Computed values

At the DFT (LDA) level, w-GaN:Gd with Gd at 16.7% of cation sites (zero stress, one Ga$_{40}$Gd$_{8}$N$_{48}$ SQS supercell, coherent switching path through the planar layered-hexagonal structure) (remark: not checked against measurements) shows a switching barrier of 360.9 meV per formula unit and an energy of the reversed state relative to the start, with the dopants left in place of 4.2 meV per formula unit. At the LAK on r2SCAN geometries level, an O atom (bonded to 3 In and 1 Zn; 2.94 Å from the defect) at interstitial H (charge -1; as H on metal; nearest metals Zn at 1.6 Å, Zn at 1.7 Å, In at 2.6 Å, In at 2.7 Å and In at 3.5 Å) in amorphous In-Ga-Zn oxide (In:Ga:Zn = 3:1:1) (remark: such values missed their lab check; a learned potential made the glass; usually not the lowest form at this charge; includes a lasting rearrangement of the glass) shows a quadrupole coupling C_Q of ¹⁷O of 2.26 MHz. According to rev-vdW-DF2, CH3NHCH2 adsorbed on Mo(110) (remark: this method missed its lab check) has a formation energy (against CH4(g), NH3(g) and H2(g)) of 0.63 eV. According to vdW-DF2, ZrCp(NMe2)3 adsorbed on bare Pt(111) (molecular adsorbate, areal density 0.94 nm⁻²) (remark: the same calculation in r2SCAN+rVV10 missed its lab check) has an adsorption energy (negative if bound) of -1.85 eV. According to r2SCAN+rVV10, hexagonal carbon (C) (P6$_{3}$/mmc) (layered graphitic form, fully relaxed shear deformation on the (0001)[2-1-10] slip system) has a strain normal to the plane (at 1.4% shear strain) of 0.0 %, a strain normal to the plane (at 3.5% shear strain) of 0.1 %, a strain normal to the plane (at 7% shear strain) of 0.2 %, a strain normal to the plane (at 8.8% shear strain) of 0.4 %, a strain normal to the plane (at 10.1% shear strain) of 0.5 % and a strain normal to the plane (at 10.5% shear strain) of 0.5 %. According to HSE06 on r2SCAN geometries, an O atom (bonded to 2 In and 1 Ga at 1.83 to 2.21 Å) in amorphous InGaZnO_x (In/Ga/Zn molar ratio 5/1/3) (undefected host, quenched structure no. 3) (remark: such values missed their lab check; a learned potential made the glass) has a quadrupole coupling C_Q of ¹⁷O of 2.68 MHz. At the transition-state theory on rev-vdW-DF2//r2SCAN+rVV10 level, the reaction Ru(tmm)(CO)3 → Ru(tmm)(CO)2* + CO* (Ru(tmm)(CO)3 = tricarbonyl(trimethylenemethane)ruthenium) at a full inhibitor layer of pyrrole (bound by pyrrole → C4H4N* + ½ H2; 3.9 per nm²) on TiN(100) (clean surface) (supercell area 1.78 nm², p$_{gas}$ = 10 Pa) (remark: not checked against measurements; from a constrained structure, not a true saddle; its electronic state is in doubt; the inhibitors move aside, over an unknown barrier; with estimated vibrations) shows a Arrhenius activation energy of the reaction from the adsorbed state (250 °C) of 2.07 eV, a log10 of the rate constant of the reaction from the adsorbed state in s⁻¹ (250 °C) of -6.8 and a log10 of the forward rate per site in s⁻¹, ignoring the reverse reaction (250 °C) of -14.1. According to RPBE//rev-vdW-DF2, CH2CNHC* → CH2CNC* + H* on Ru(0001) (remark: not checked against measurements) has a reaction energy (each species adsorbed separately) of 0.02 eV. According to HSE06-D3(BJ)//r2SCAN+rVV10, the reaction BH3(g) → BH2* + H* (dissociative adsorption) at the two atoms of one dimer (bare Si and bare Si) on clean Si(001)-2×1 at an in-plane strain of +3.0% (surface cell area 2.51 nm²) (remark: not checked against measurements) has an adsorption energy before reaction (negative if bound) of -2.21 eV and a reaction energy (from the separated reactants to the product) of -2.14 eV. According to harmonic transition-state theory on optB88-vdW//rev-vdW-DF2, dissociation of adsorbed Al(C$_{2}$H$_{5}$)Cl$_{2}$ into adsorbed Al(C$_{2}$H$_{5}$)Cl and an adsorbed Cl atom on Al-terminated γ-TiAl(110) (remark: the same calculation in rev-vdW-DF2 missed its lab check on barriers) has a log10 of the forward rate constant in s⁻¹ (200 °C) of 10.5, a log10 of the forward rate constant in s⁻¹ (300 °C) of 10.8, a log10 of the forward rate constant in s⁻¹ (400 °C) of 11.1, a log10 of the backward rate constant in s⁻¹ (300 °C, per site at unit coverages) of 12.2 and a log10 of the reaction probability per collision from the gas (300 °C) of 0.0. According to DFT-HSE06, a Si atom (bonded to 3 O at 1.61 to 1.64 Å and 1 Si at 2.42 Å; 1.4 Å from the defect's centre; 4.1 Å into the amorphous SiO2 from the interface) at an O vacancy (charge 0; 3.3 Å into the amorphous SiO2 from the interface) in a stack of orthorhombic Hf$_{0.5}$Zr$_{0.5}$O$_{2}$(100) slab supported on non-crystalline SiO$_{2}$ (remark: one small model of the interface; the alloy is an ordered stand-in) has an intrinsic-atomic-orbital (IAO) charge of Si (ground state) of 1.39 e. At the PBE0-D3(BJ)//ωB97X-D3(BJ) level, the gas-phase dissociative ionization e⁻ + HfCp(OMe)3 → Hf(OMe)3⁺ + Cp + 2 e⁻ (remark: not checked against measurements) shows a thermochemical threshold energy at 0 K of 10.03 eV. According to ωB97M-V without VV10//ωB97X-D3(BJ), gaseous BH2(SiH3) (name: (silyl)borane) (remark: not checked against measurements) has a mean static electronic polarizability of 6.86 Å³. According to DFT-r2SCAN, a Zn atom (bonded to 4 O at 1.93 to 2.02 Å) in amorphous InGaZnO_x (In/Ga/Zn molar ratio 3/1/2) (undefected host, quenched structure no. 6) (remark: such values missed their lab check; a learned potential made the glass) has a quadrupole coupling C_Q of ⁶⁷Zn of 15.2 MHz and a field-gradient asymmetry η of 0.82. According to LAK ΔSCF on r2SCAN geometries, an O atom (of a hydroxyl; neighbours Ga at 1.98 Å (which has 5 O), Ga at 2.04 Å (5 O), In at 2.44 Å (5 O); H at 1.001 Å; 1.0 Å from the defect) at interstitial H (charge -1; as a hydroxyl; nearest metals Ga at 2.4 Å, Ga at 2.5 Å, Ga at 2.5 Å, Ga at 2.8 Å and In at 2.9 Å) in a-InGaO (In:Ga = 1:1) (remark: a learned potential made the glass; it may ionize in a larger cell; metals trap two of the electrons, and in HSE06 such forms are almost never as stable as charge +1; includes a lasting rearrangement of the glass; without the cell's charged background, about 0.2 eV higher per unit of positive charge) has a core-level O 1s binding-energy shift (relative to its element's mean in the defect-free film) of 0.94 eV. At the r2SCAN+rVV10 level, an isolated slab with 6 metal-atom layers built from bulk P21/c HfO$_{2}$ in the (100) orientation (uncapped, biaxial strain: +1.5%) (remark: not checked against measurements) shows a surface energy (mean of both faces, relative to the equally strained crystal) of 2.14 J/m², an energy relative to the bulk monoclinic (P21/c) phase without strain of 643.3 meV per cation, an energy of the equally strained crystal that it was cut from relative to the bulk monoclinic (P21/c) phase without strain of 20.1 meV per cation and a magnitude of the difference between its faces' vacuum levels of 0.00 eV. At the HSE06 ΔSCF on r2SCAN geometries level, a H–Zr defect pair (H$_\text{i}$–Zr$_\text{Si}$) in quartz (silica) (P3$_{2}$21) (charge -1, atom: Si with 4 O at 1.63 to 1.67 Å and 1 H at 1.74 Å, 1.7 Å from the defect) (remark: such values missed their lab check; the frozen core may make Si's shifts 10 to 20% too large) shows a core-level Si 2p binding-energy shift (relative to the perfect crystal) of -1.88 eV. According to rev-vdW-DF2, Zr_Ir in IrAl(110) (Al/Ir-terminated, site depth 2.3 Å) has a height of Zr above the clean surface's top atoms of -1.87 Å, a displacement of Zr from the lattice site of 0.47 Å, a distance from Zr to the nearest Ir of 2.61 Å, a distance from Zr to the nearest Al of 2.79 Å, a Bader charge of Zr of 1.34 e and a largest displacement of a host atom of 0.52 Å. At the LAK on r2SCAN geometries level, an O atom (neighbours Ga at 1.86 Å (which has 4 O), In at 2.22 Å (4 O), In at 2.25 Å (6 O); 2.78 Å from the defect) at an O vacancy (charge +1; the missing O was bonded to 2 In and 2 Zn; nearest metals In at 2.1 Å, Zn at 2.4 Å, In at 2.4 Å, Zn at 2.8 Å and Zn at 3.8 Å) in glassy InGaZnO$_{4}$ (remark: not checked against measurements; a learned potential made the glass; it may ionize in a larger cell; this form is never the stable one in HSE06) shows an isotropic ¹⁷O hyperfine coupling of -126 MHz, a principal ¹⁷O hyperfine value (smallest in size) of -118 MHz, a principal ¹⁷O hyperfine value (middle in size) of -119 MHz and a principal ¹⁷O hyperfine value (largest in size) of -141 MHz. At the HSE06 ΔSCF on r2SCAN+rVV10 geometries level, a surface Al atom (bonded to F and 3 O, and to C of the adsorbate; 1.4 Å below the adsorbate-free surface's top heavy atom) beside intact adsorbed AlEt3 on amorphous Al2O3 with 7.2 F per nm² (coverage 0.90 per nm²) (remark: its lab check passed, but had no case like this; one small patch, and a learned potential made the glass; the surface is metastable, as it has a lower form; partly dissociated, with a bond stretched by over 18%; a bond of the surface opens) shows a core-level Al 2p3/2 binding-energy shift (relative to the substrate's own line) of -0.34 eV. According to DD-RSH-CAM, interstitial Ru in 2H-MoS2 (P63/mmc) (remark: a lower state may be missing; less sure for a partly filled d or f shell; this method missed its lab check) has a transition level above valence band (0/-1) of 0.92 eV and a transition level below conduction band (0/-1) of 0.55 eV. According to HSE06-D3(BJ)//r2SCAN+rVV10, the reaction Ru(dmbd)(CO)2* + H2 → Ru(dmbd)(CO)(H2)* + CO on amorphous TiO2 with 4.1 OH per nm², carrying the product of Ru(dmbd)(CO)3 → Ru(dmbd)(CO)2* + CO (1.46 nm² cell) (remark: not checked against measurements; one patch of a glass that a learned potential made; the ligand could probably leave far faster unaided) has an activation barrier (from the adsorbed state) of 1.83 eV and a transition-state energy (relative to the separated reactants) of 1.54 eV. At the PBE0-D3(BJ)//ωB97X-D3(BJ) level, RuF(CO)$_{4}$ → RuF(CO)$_{3}$ + CO (gas phase) (remark: not checked against measurements) shows a bond dissociation energy at 0 K of 1.08 eV. According to RPBE//r2SCAN+rVV10, the reaction H* + H* → H2(g) (recombinative desorption) at the two atoms of one dimer (Si-H and Si-H) on Si(001)-2x1:H containing one As atom in the subsurface position right below the reaction site (surface cell area 2.36 nm²) (remark: r2SCAN+rVV10 missed its lab check on barriers; its electronic state is in doubt) has a reverse barrier (from the adsorbed products) of 1.10 eV.